Pd-In compound Pd3In (space group Pm-3m, #221), point defect Co_Pd, 1 in 24; DFT (r2SCAN); substitutional energy 0.56 eV
Ba4CaF10 (space group I4/m); DFT-PBEsol (remark: doubtful); orientationally averaged effective hole mass (harmonic average) 3.573 mₑ
hafnium chromium aluminum carbide (HfCrAlC) (space group P-6m2, #187), point defect Sn_Al (next to 6 Al and 6 Cr), 1 in 8; DFT-PBEsol; electronic DOS in a window of about ±0.4 eV centered on the Fermi energy 0.597 states/eV per atom; spin polarisation near the Fermi level 16.49 %; M_tot per cell 11.34 μ_B; maximum spin magnetic moment on a single atom 1.335 μ_B
Mg-Y-Cu compound Mg3Y2Cu (space group P63/mmc, #194), point defect Mn_Mg, 5.56% Mn; DFT (r2SCAN); electronic DOS in a window of about ±0.4 eV centered on the Fermi energy 0.901 states/eV per atom; spin polarisation near the Fermi level -6.74 %; M_tot per cell 2.538 μ_B; maximum spin magnetic moment on a single atom 4.144 μ_B
tungsten molybdenum vanadium telluride (WMo2VTe8) (space group Pmm2, #25), neutral vanadium on the Te site (site 2 of 4), 24-atom cell, from the pure elements; rVV10; formation enthalpy 3.04 eV
chromium diarsenide (CrAs2) (space group Cmc21, #36), (010) surface plane, 22.7 Å film; DFT (r2SCAN); γ_surf 0.91 J/m2
hexagonal GeSb4Te7 (space group P-3m1), Zn substituting for Ge, 1 in 4; hybrid DFT (HSE06); computed widest band gap in the vicinity of the Fermi level 0.458 eV; computed electronic gap between occupied and empty levels 0.458 eV [experiment: GeSb4Te7 (amorphous): optical gap 0.5 eV (film, optical transmission)]
Sc4Si2TeSe (space group P2/m, #10); vdW-DF3-opt1 (remark: doubtful: it includes the strain energy of another functional's geometry); mixing enthalpy with respect to R-3m Sc2SiTe and R-3m Sc2SiSe 17.18 meV per atom
Ni-Rh-Ag-Cu compound Ni3RhAg2Cu6 (space group I4mm, #107); hybrid DFT (HSE06); computed E_g 0.00 eV
cobalt copper sulfide (Co3Cu3S8) (space group R-3m, #166); DFT (r2SCAN); electronic DOS in a window of about ±0.4 eV centered on the Fermi energy 0.514 states/eV per atom
ordered YTe0.5Se0.5 (space group P63/mmc, #194), (11-20) surface plane, 4.1 Å film; DFT-PBEsol; computed E_g 0.00 eV
Nb2TiCN2 (space group I4/mmm, #139); DFT-PBEsol; lowest zone-center optical phonon frequency (negative if imaginary) 135.5 1/cm
LiBaInCl6 (space group P312), neutral Cl interstitial, 27-atom cell, from the pure elements; SCAN+rVV10 (remark: doubtful: it includes the strain energy of another functional's geometry); formation enthalpy 0.41 eV
InTi4SiC2 (space group P-6m2, #187), point defect B_C, 1 in 8; DFT (r2SCAN); substitutional energy 1.27 eV
Sc-Hf-Au compound ScHfAu4 (space group C2/m, #12), (010) surface plane, 8.8 Å film; r²SCAN+SOC (remark: doubtful: it includes the strain energy of another functional's geometry); γ_surf 1.96 J/m2
VSe2H (space group R3m); DFT (LDA) (remark: doubtful: it includes the strain energy of another functional's geometry); formation energy per atom -0.65 eV atom⁻¹
Sc6Se5S (space group C2/m, #12), (010) surface plane, 5.7 Å film; hybrid DFT (HSE06) (remark: doubtful: it includes the strain energy of another functional's geometry); γ_surf 0.84 J/m2
Y-Ru-Pt compound Y4RuPt3 (space group P4/mmm, #123), point defect Ru_Y^{×} (14-fold site), 32-atom cell; DFT (r2SCAN); electronic DOS in a window of about ±0.4 eV centered on the Fermi energy 0.609 states/eV per atom
rubidium magnesium arsenide (RbMg4As3) (space group P4/mmm, #123); hybrid DFT (HSE06); atomic volume 26.2 A^3/atom
NiPt5Al2 (space group I4/mmm); hybrid DFT (HSE06); electronic DOS in a window of about ±0.4 eV centered on the Fermi energy 0.264 states/eV per atom; spin polarisation near the Fermi level -26.44 %; maximum spin magnetic moment on a single atom 1.247 μ_B
SnGe3Si2N8 (space group C2/m, #12), point defect V_Ge^{×} (6-fold site), 28-atom cell; AM05 (remark: doubtful: the moment doesn't fit the electron count, so bands are partly filled on this k-mesh); M_tot per cell 2.401 μ_B; maximum spin magnetic moment on a single atom 0.422 μ_B
Pd-Au-Ag-Cu compound Pd2Au2AgCu2 (space group C2/m, #12); BEEF-vdW; electronic DOS in a window of about ±0.2 eV centered on the Fermi energy 0.301 states/eV per atom
potassium lithium mercury fluoride (KLiHgF6) (space group P312, #149); PET-MAD-S 1.6 (machine-learned potential); atomic volume 16.1 A^3/atom
palladium telluride (Pd13Te3) (space group Fd-3m, #227), point defect Se_Te (site 1 of 2), 1 in 6; r²SCAN-L; electronic DOS in a window of about ±0.4 eV centered on the Fermi energy 0.640 states/eV per atom
Mg2Sc2Co (space group I4/mmm), (001) surface, 10.0 Å film; DFT-PBEsol; electronic DOS in a window of about ±0.2 eV centered on the Fermi energy 0.732 states/eV per atom; spin polarisation near the Fermi level 2.64 %; maximum spin magnetic moment on a single atom 0.523 μ_B
skutterudite rhodium triphosphide, point defect Ru_Rh, 1 in 8; DFT-PBEsol; electronic DOS in a window of about ±0.4 eV centered on the Fermi energy 0.120 states/eV per atom
magnesium lead sulfide (Mg2PbS3) (space group P-3m1, #164), (11-20) surface plane, 7.6 Å film; hybrid DFT (HSE06); mean nearest-neighbour (NN) spacing 2.488 angstrom; film thickness (nucleus to nucleus) 6.398 angstrom; shortest interatomic distance d_min 2.424 angstrom
IrAs3 (space group Im-3), Ru substituting for Ir, 1 in 8; DFT (r2SCAN); unit-cell edge length a 8.511 angstrom; mean distance between the dopant and its 6 nearest neighbours 2.436 angstrom; relative change in volume per atom -0.097 %
zirconium tin carbide (Zr5Sn3C) (space group P63/mcm, #193), point defect Pb_Sn, 1 in 12; HSEsol; electronic DOS in a window of about ±0.4 eV centered on the Fermi energy 0.438 states/eV per atom
NbSe4 (space group C2/c), Bi substituting for Nb, 1 in 6; optB88-vdW; electronic DOS in a window of about ±0.4 eV centered on the Fermi energy 0.269 states/eV per atom
In2SiO5 (space group P-1, #2), point defect Mg_In (site 4 of 4), 1 in 8; DFT (LDA) (remark: doubtful: it includes the strain energy of another functional's geometry); substitutional energy -0.58 eV
Zn7S6Se (space group R3m), neutral S vacancy (site 3 of 6), 42-atom cell; DD-RSH-CAM; computed widest band gap in the vicinity of the Fermi level 2.939 eV; computed electronic gap between occupied and empty levels 2.939 eV